## CaHgCl4 (P2_1/c)
r2SCAN+rVV10 results
density: 3.95 g/cm³
energy above competing phases: 41 meV/atom
cohesive energy: 3.15 eV/atom

## BaSrMg2Rh (Pmmn)
r2SCAN, from the optical spectrum results
plasma energy of the free electrons: 2.84 eV

## Li2Pd (P-3m1), ISPIN = 1
DFT-r2SCAN results
formation energy: -0.35 eV/atom

## LaRuSi2P (I4mm)
DFT-r2SCAN results
density: 6.06 g/cm³
energy above competing phases: 187 meV/atom
cohesive energy: 5.47 eV/atom
states at Fermi level: 0.25 per eV per atom

## BiI2Br (Immm)
r2SCAN+rVV10 results
density: 5.63 g/cm³
energy above competing phases: 45 meV/atom
cohesive energy: 2.30 eV/atom

## Hg2MoO4 (C2/c)
DFT-r2SCAN results
calculated band gap: 2.63 eV

## ScZrAl (P6_3/mmc)
DFT-r2SCAN results
magnetic moment: 0.55 μB/atom

## Tl3NbSe4 (I-43m)
r2SCAN with spin-orbit coupling results
Rashba coefficient of the valence edge in r2SCAN: 0.37 eV Å
valley splitting of the valence edge in r2SCAN: 0.000 meV